Computed values

[ωB97M-V//ωB97X-D3(BJ)] gaseous CrO2Br, name: bromodioxochromium: Cr 3d contribution to the orbital occupied by the extra electron at the optimized anion geometry = 52 %, O 2p contribution to the orbital occupied by the extra electron at the optimized anion geometry = 30 %, Br 4p contribution to the orbital occupied by the extra electron at the optimized anion geometry = 12 %, portion of the geometry-optimised anion's extra-electron orbital falling outside the shells occupied in the free atoms = 5 %, rms radius of the added electron's orbital at the anion equilibrium geometry = 1.5 angstrom
[ωB97M-V//ωB97X-D3(BJ)] gaseous CrI2, name: chromium diiodide: Cr 3d contribution to the orbital occupied by the extra electron at the optimized anion geometry = 69 %, Cr 4s contribution to the orbital occupied by the extra electron at the optimized anion geometry = 27 %, rms radius of the added electron's orbital at the anion equilibrium geometry = 1.4 angstrom
[ωB97M-V//ωB97X-D3(BJ)] gaseous CrO2Cl2, name: dichlorodioxochromium: Cr 3d contribution to the orbital occupied by the extra electron at the optimized anion geometry = 59 %, Cl 3p contribution to the orbital occupied by the extra electron at the optimized anion geometry = 18 %, O 2p contribution to the orbital occupied by the extra electron at the optimized anion geometry = 18 %, portion of the geometry-optimised anion's extra-electron orbital falling outside the shells occupied in the free atoms = 5 %, rms radius of the added electron's orbital at the anion equilibrium geometry = 1.4 angstrom